formula; space group; case; theory; remark; WF [eV]
YScInAl; F-43m; (110) surface, 12.5 Å film; DFT (LDA); -; 3.9
Au2Ag12In5 (100) surface; C2/m, #12; 13.1 Å thick; DFT (r2SCAN); -; 4.3
Co6GaAl5 (010) surface; Cmmm, #65; 12.0 Å thick; OFR2; -; 4.9
Sc6FeZn5; Immm; (001) surface, 20.6 Å film; hybrid DFT (HSE06); -; 3.8
Mg3Au2In (110) surface; Pmc2_1, #26; 11.9 Å thick; TM; -; 3.9
NaRuPb2O6; P21/c; (001) surface, 16.1 Å film; DFT-PBEsol; doubtful; 4.5
Mn2IrN (11-20) surface; P-6m2, #187; 6.6 Å thick; hybrid DFT (HSE06); doubtful: the result may owe much to the strain of another method's geometry; 4.0
NaLiTa2S4 (10-10) surface; P-3m1, #164; 11.6 Å thick; DFT-PBEsol; doubtful; 4.3
Zr3Ni4Si2 (10-10) surface; P-62m, #189; 10.9 Å thick; r2SCAN+rVV10; -; 3.9
MgPd2As (001) surface; Pnma, #62; 14.0 Å thick; DFT (r2SCAN); -; 4.5
Mg3La3Au2In; P-62m; (10-10) surface, 6.5 Å film; r2SCAN+SOC; -; 2.7
Ti2Si (100) surface; I4/mcm, #140; 6.1 Å thick; DFT-PBEsol; -; 3.1
Ba4ZnO; Cmcm; (001) surface, 10.7 Å film; MS-PBEl; -; 2.1
americium phosphide (AmP); Fm-3m, #225; (001) slab, 11.2 Å thick; DFT-PBEsol; -; 3.7
Cu3Au-type CrPt3 (111) surface; -; 8.9 Å thick; AM05; -; 5.3
TiMo3 (110) surface; Fm-3m, #225; 11.0 Å thick; DFT-PBEsol; -; 4.6
La6Co2Pd; -; (11-20) surface slab, ~14 Å slab cut parallel to the {10-10} planes of the hexagonal parent structure; MVS; -; 2.5
ThRuSi3 (100) surface; I4mm, #107; 6.3 Å thick; DFT (r2SCAN); -; 4.0
Ca2CuAl3; P63/mmc; (10-10) surface, 14.5 Å film; SCAN+rVV10; -; 3.0
Mg2YIn3; Cmmm; (100) surface, 6.8 Å film; hybrid DFT (HSE06); -; 3.7
platinum monoboride (PtB); P-3m1, #164; (11-20) slab, 7.7 Å thick; MGGAC; -; 5.1
Co3Ag2Cu2 (100) surface; I4mm, #107; 6.6 Å thick; BLYP; -; 3.9
CoAu5 (110) surface; P4/mmm, #123; 8.1 Å thick; HSE12s; doubtful; 4.8
Pd7Ni5; -; (100) surface slab, ~11 Å thick; hybrid DFT (HSE06); -; 4.7